Computed values

DFT-r2SCAN run on wurtzite AlN (space group No. 186), complex formed by a magnesium atom occupying an aluminum lattice site and a boron atom occupying an aluminum lattice site, net charge -1 e (remark: such values missed their lab check, which had only other elements) finished: initial-state Al 2p binding-energy shift from the perfect crystal (one atom 4.2 Å from the defect's centre) = -0.63 eV
DFT-r2SCAN run on corundum (Al2O3), complex formed by a hafnium atom occupying an aluminum lattice site and a germanium atom occupying an aluminum lattice site, net charge -2 e (remark: such values missed their lab check, which had only other elements) finished: initial-state Al 2p binding-energy shift from the perfect crystal (mean over 3 atoms 3.2 Å from the defect's centre) = -0.83 eV, initial-state Al 2p binding-energy shift from the perfect crystal (one atom 3.8 Å from the defect's centre) = -0.88 eV